Simulation summary

Calculations on a Pb substitutional on Zr in ordered Hf0.5Zr0.5O2 [P2_1] (ordered alloy) with r2SCAN (remark: this charge state isn't settled) yield a QTAIM charge of the Pb atom with the defect in the +2 charge state of 2.19 e.
With DLPNO-CCSD(T)/CBS//B3LYP-D4 plus ωB97M-V/SMD solvation, we obtain for the borosilicate glass (BSG) wet-etch step in which aqueous OH⁻ cleaves the B–O bond of the model cluster [BF3-OSiH3]⁻ (3 more waters included explicitly, 1 mol dm⁻³ etchant, proceeds directly with no adduct) (remark: this method missed its lab check; continuum solvation is poor at so high a charge) a Gibbs energy of activation at 25 °C taken as the largest increase from the reactants or any preceding minimum of 194.4 kJ mol⁻¹ and a log10(k_Eyring/s⁻¹) per bond at 25 °C with 1 mol/L etchant of -21.3.
Calculations on BCl3 on AlN(10-10) with OH on all top Al sites and H on all top N sites, one per site (adsorbed without dissociation, 1.08/nm²) with r²SCAN+rVV10 (remark: the surface is metastable, as it has a lower form; a bond of the surface opens) yield a shortest bond length between an B atom of the adsorbate and an O atom of the surface of 1.37 Å, a shortest donor-H-to-acceptor distance in O-H···Cl hydrogen bonds from the surface of 1.96 Å and a largest-magnitude change in B-Cl bond length on adsorption (signed) of 0.182 Å.
Calculations on bismuth-doped Si3Ge (P-4m2) containing 1.9×10²⁰ cm⁻³ of substitutional Bi_Si (0.521% of that sublattice) (ordered alloy, periodic neutral dopants, 2Si+2Ge neighbor site, undoped r2SCAN lattice parameters, site sym. mm2, w/o SOC) with TASK on r²SCAN geometries (remark: the same calculation in HSE06 missed its lab check; another form is close in energy, and other methods may prefer it) yield an optical mass m_opt of the unperturbed host bands filled to the same electron concentration of 0.446 m₀ and an unscreened ħω_p (undoped host, rigid bands, same electron concentration) of 0.763 eV.
Calculations on the reaction O-H* + MgCp2 → O-Mg(C5H5)* + CpH (first ligand exchange) on mixed OH- and H-terminated Ge(100)-(2×1), one of each on every dimer, OH all on one side of the dimer row (1.28 nm² supercell) with ωB97M-V//r²SCAN+rVV10 (remark: not checked against measurements) yield an adsorption energy before reaction (negative if bound) of -1.15 eV, a net reaction energy including product desorption, from separated reactants to separated products of -0.61 eV, a reaction energy at the most stable site found, from separated reactants to separated products of -0.74 eV, a product-complex energy relative to the separated reactants (products adsorbed, not yet desorbed) of -1.00 eV and an energy of desorption of the gaseous product of 0.39 eV.
Calculations on a free-standing (101) film of 6 cation layers cut from tetragonal (P42/nmc) ZrO2 (indexed on a 3.6 × 3.6 × 5.2 Å cell, with 2 H2O taken up on each face, doped with 1 Ge for Zr per 45 Å² cell, dopants in the outermost cation layer) with r²SCAN on r²SCAN+rVV10 geometries (remark: not checked against measurements; sensitive to the arrangement of H) yield a Δ(E_vac,near − E_vac,far) on doping (faces near to and far from the dopants) of 0.34 eV.
With r²SCAN+rVV10, we obtain for a (001)-oriented polar orthorhombic Hf0.5Zr0.5O2 film (space group Pca2_1) between two short-circuited RuAl(110) electrodes (8 cation planes thick, ordered alloy, CsCl-type RuAl strained to fit the film, abrupt single-domain model, polarization counted from cubic fluorite, with 1/2 N added for each outermost cation at its top interface) (remark: not checked against measurements; such voltages were far off in lab checks, mostly with the wrong sign) a top-minus-bottom electron barrier asymmetry at D = 0, expressed as a voltage of -0.08 V.
Calculations on O_i point defect near the interface of a-HfO2 on a-Al2O3 (on the a-Al2O3 side, 1.5 Å from interface 1, bonds: 2 O at charge +2, 2 Al and 1 Hf at charge -2) with r2SCAN (remark: one site in one model; a metastable level in HSE06; the glass itself may hold the carrier; not converged with the cell's size; the same calculation in HSE06 missed its lab check) yield a (-1/-2) charge transition level above the a-HfO2 VBM of 0.61 eV.
Calculations on an I atom (bonded to Si, and to Hf of the surface; accepting an H bond from O) of intact adsorbed SiI4 on amorphous HfO2 with 6.7 OH per nm² (coverage 0.84 per nm²) with HSE06 ΔSCF on r²SCAN+rVV10 geometries (remark: its lab check passed, but had no case like this; one small patch, and a learned potential made the glass; at best metastable, as a reacted form is lower) yield an EB(I 3d5/2) (adsorbate-free surface E_vac = 0, calibrated to one experimental line) of 623.36 eV.
Calculations on cubic BN (F-43m) doped with Si on 3.12% of the N sites (2.7×10²¹ cm⁻³) (periodic dopant array, charge state q = 0, cell fixed to the undoped r2SCAN lattice, local symmetry 3m, no SOC) with HSE06 on r²SCAN geometries (remark: not checked against measurements; another form is close in energy, and other methods may prefer it) yield a calculated average energy of the next-to-lowest minority-spin dopant-induced band in the gap, from the valence band edge of 3.64 eV, a calculated onset of the second-lowest minority-spin impurity band within the bandgap above E_VBM of 3.49 eV, a calculated E_top − E_VBM of the second-lowest minority-spin impurity band in the gap of 3.91 eV, an occupation of the second minority-spin in-gap impurity band counted up from the lowest of 0.0 %, a share of the second-lowest minority-spin impurity band in the gap residing on Si of 28 % and a projected weight on the silicon dopant's neighbours of the second-lowest minority-spin impurity band in the band gap of 34 %.
With G0W0 from r²SCAN + r²SCAN+rVV10 relaxation energies, we obtain for Au on Ge's site in cristobalite-like GeSe2 [I-42d] (remark: spin-orbit coupling matters here, and is left out; less sure for a partly filled d or f shell; a charge may not be stable; not converged with the cell's size; not checked against measurements) a (2+/+) charge transition level above the VBM of 0.06 eV and a (2-/3-) charge transition level above the VBM of 2.44 eV.
With PBEsol (partly with r²SCAN force constants) + T-matrix and Boltzmann transport, we obtain for P on Ga's site in ZnInGaO4 [R3m] (ordered model, charge +2, no free-carrier scattering, 1e20 defects/cm³) (remark: the same calculation in r2SCAN missed its lab check on dopants that give free carriers; the defect's scattering is probably a little low; the real, disordered material conducts heat much less well) a mode-averaged phonon-defect scattering rate at 0.5 THz with only the interatomic force constants (IFCs) perturbed of 0.016 ns⁻¹.